Computed values

According to SOGGA, FeHf3Ir2 [P4/mmm] has a spin polarisation near the Fermi level of 27.45 % and a largest spin moment on one atom of 0.976 μB.
According to PBEsol, Ga9Mn3Y [C2/m] (remark: doubtful: the run may have ended in a false, metastable or unconverged electronic or spin state) has a spin polarisation near the Fermi level of -12.43 % and a largest spin moment on one atom of 1.752 μB.
According to PBEsol, FeCo4Mn8 [C2/m] (at 8 GPa) (remark: doubtful) has a spin polarisation near the Fermi level of 10.05 % and a largest spin moment on one atom of 1.064 μB.
According to HSE06, Gd2Pd6In [P-3m1] (+1.5% uniaxial strain along [0001], other dimensions held) has a spin polarisation near the Fermi level of 2.21 %, a largest spin moment on one atom of 7.098 μB, an energy relative to the unstrained cell of 1.709 meV/atom and a uniaxial stress, positive in tension of 1.807 GPa.
At the rev-vdW-DF2 level, ordered VS0.5Se1.5 [Pmn2_1] (+3% equibiaxial strain in (001), other strain components zero) shows a spin polarisation near the Fermi level of 18.38 %, a largest spin moment on one atom of 0.803 μB, an energy relative to the unstrained cell of 13.97 meV/atom and a mean in-plane stress, positive in tension of 3.816 GPa.
According to PBEsol, Co2In2Pd3 [C2/m] (biaxial ε_∥ = +3%, (100) plane) has a spin polarisation near the Fermi level of -56.23 %, a largest spin moment on one atom of 1.632 μB, an energy relative to the unstrained cell of 8.407 meV/atom and a mean in-plane stress, positive in tension of 2.781 GPa.
According to r2SCAN, ReCo3 [P63/mmc] (on the lattice of ReIr3) has a spin polarisation near the Fermi level of -29.69 % and a largest spin moment on one atom of 1.871 μB.
According to PBEsol, CrPt9Au2 [P4/mmm] has a spin polarisation near the Fermi level of 17.84 %.
According to r2SCAN+rVV10, Ta4ReS10 [Cm] (on the lattice of Ta4ReSe10) has a spin polarisation near the Fermi level of -24.66 %.
At the BEEF-vdW level, Cr2NiSn3 [Cmmm] (remark: doubtful) shows a spin polarisation near the Fermi level of -26.69 %.
According to GAM, BiCoO [R-3m] (remark: doubtful) has a spin polarisation near the Fermi level of -62.82 %.